First-principles data

Within rMS-RPBEl, WOBr2I2 (C2/m) (remark: doubtful: it includes the strain energy of another functional's geometry) is found to have a formation energy of -0.54 eV/atom.
ordered MgS0.25Se0.75 (I-42m) was studied in HSE06, where its computed smallest direct gap equals 3.761 eV.
LaYCu2 (Amm2) was studied in HSE06 (remark: doubtful: it includes the strain energy of another functional's geometry), where its formation energy equals -0.19 eV/atom.
PdAuZn intermetallic (Cm) was studied in PBEsol, where its volume equals 15.0 Å³/atom.
ordered Mg0.4Cd0.6Te (R3m) ((10-10) plane strained biaxially by -3%, remaining dimensions unchanged) was studied in PBEsol (remark: without LO-TO splitting), where its highest zone-center phonon equals 288 cm-1.
InAl4Sb5 (Imm2) (+3% biaxial strain in the (001) plane) was studied in HSE06, where its computed band gap equals 1.33 eV.
Within r²SCAN, GaBAs2 (R3m) (under biaxial strain of +0.5% in the (10-10) plane) is found to have a lattice constant c of 18.49 Å, a density of 5.231 g/cm³, a mean distance to the nearest neighbour of 2.183 Å, a shortest distance from B to its first shell of neighbours of 2.076 Å, a longest distance from B to its first shell of neighbours of 2.240 Å and a strain normal to the (10-10) plane of -0.240 %.
Ba2AgCuAl6 intermetallic (R-3m) was studied in PBEsol, where its formation energy equals -0.15 eV/atom.
ZrCoBi intermetallic (F-43m) (uniaxial strain ∥ [110]: +2%, transverse dimensions constant) was studied in HSE06, where its computed band gap equals 1.22 eV.
KIBr (C2/m) was studied in mBEEF, where its electron effective mass equals 1.24 m_e.
Cd2HgZn2Se5 (R3m) was studied in r²SCAN, where its formation energy equals -0.66 eV/atom.
Within PBEsol, NbInSn intermetallic (Cmcm) (remark: without LO-TO splitting) is found to have a highest zone-center phonon of 220 cm-1.
Ti4CoP (titanium cobalt phosphide) (I422) was studied in PBEsol, where its volume equals 14.2 Å³/atom.
Within WC, Ti2Ge5C7 (R3m) (+2.4% biaxial strain in the (0001) plane) is found to have a computed smallest direct gap of 1.602 eV.
Within PBEsol, Al3In3P5As (Cm) is found to have a lowest optical phonon at the zone centre (negative if imaginary) of 53.87 cm⁻¹.
Within r²SCAN, AuK5I2Br2 (Cm) is found to have a formation energy of -1.60 eV/atom.